potassium hexahydridosilicate in #225
functional: mBEEF
heat of formation: -0.25 eV atom⁻¹

Sr4InGa5Si2 in Imm2
functional: GGA-PBEsol
heat of formation: -0.47 eV atom⁻¹

Sr2FeO2F2 in #139
functional: MS-B86bl
remark: doubtful: it includes the strain energy of another functional's geometry
heat of formation: -2.65 eV atom⁻¹

Mo3N in #182
functional: TM
heat of formation: -0.22 eV atom⁻¹

LaYW2N6 in #38
functional: r²SCAN
heat of formation: -1.15 eV atom⁻¹

CsTl2NbSe4 in #121
functional: PET-MAD-S 1.6 (machine-learned potential)
heat of formation: -0.95 eV atom⁻¹

CdP2 in I4122
functional: RPA@r2SCAN
heat of formation: -0.14 eV atom⁻¹

NbRhCo2Ni2 in Imm2
functional: PET-OMat-S (machine-learned potential)
heat of formation: -0.18 eV atom⁻¹

Sc3VN4 in #65
functional: HSE
heat of formation: -1.88 eV atom⁻¹

ordered Sn0.375Si0.125Ge0.5 in #160
functional: r²SCAN
heat of formation: 0.12 eV atom⁻¹

Li2CdGeS3Se in Cm
functional: r2SCAN+SOC
remark: doubtful: it includes the strain energy of another functional's geometry
heat of formation: -0.98 eV atom⁻¹

Ga2AlNAs2 in #8
functional: MS-PBEl
remark: doubtful: it includes the strain energy of another functional's geometry
heat of formation: -0.32 eV atom⁻¹

Ta3Ir in #223
functional: HSE
heat of formation: -0.61 eV atom⁻¹

FeCu3C6N6 in P-31m
functional: PET-OMat-S (machine-learned potential)
remark: doubtful: it relaxed to a cell whose proportions differ from the given one's by over 8%
heat of formation: 0.22 eV atom⁻¹

SrThI6 in #148
functional: PBEsol+SOC
remark: doubtful: it includes the strain energy of another functional's geometry
heat of formation: -1.54 eV atom⁻¹

ordered Bi2S1.5Se0.5Te in #160
functional: r2SCAN+D3(BJ)
heat of formation: -0.38 eV atom⁻¹

RuPdInGa in #47
functional: PET-OMAD-S (machine-learned potential)
heat of formation: -0.34 eV atom⁻¹

Mg2CdSe3 in #36
functional: GGA-PBEsol
heat of formation: -1.00 eV atom⁻¹

ScInGaAl in #47
functional: revTPSS
remark: doubtful: it includes the strain energy of another functional's geometry
heat of formation: -0.43 eV atom⁻¹

ordered Cd0.4Zn0.6S0.4Se0.6 in #44
functional: GGA-PBEsol
heat of formation: -0.66 eV atom⁻¹

Cd2AuAg in #225
functional: r2SCAN+SOC
heat of formation: -0.16 eV atom⁻¹

PtNiAl2 in #225
functional: r2SCAN+rVV10
heat of formation: -0.86 eV atom⁻¹

Mg3NiSc4 in #229
functional: BEEF-vdW
heat of formation: -0.07 eV atom⁻¹

MgScPt in Cmcm
functional: MACE-MPA-0 (machine-learned potential)
heat of formation: -0.89 eV atom⁻¹

Al2Pd3Zn in #123
functional: GGA-PBEsol
heat of formation: -0.80 eV atom⁻¹

Ti6PtAl in Pm-3
functional: PET-MAD-S 1.6 (machine-learned potential)
heat of formation: -0.46 eV atom⁻¹

YNaSTe in #65
functional: r2SCAN+D3(BJ)
heat of formation: -1.84 eV atom⁻¹

Cd2MgZn3O6 in #1
functional: LDA
remark: doubtful: it includes the strain energy of another functional's geometry
heat of formation: -1.85 eV atom⁻¹

ordered Mg0.25Zn0.75O in #166
functional: SCAN
remark: doubtful: it includes the strain energy of another functional's geometry
heat of formation: -1.93 eV atom⁻¹

ordered Ga0.8Al0.2Sb in #119
functional: GGA-PBEsol
heat of formation: -0.12 eV atom⁻¹

InAl2As3 in #156
functional: GGA-PBEsol
heat of formation: -0.33 eV atom⁻¹

Li6SbAs in P4/mmm, 1 + 1 superlattice
functional: rMS-RPBEl
heat of formation: -0.65 eV atom⁻¹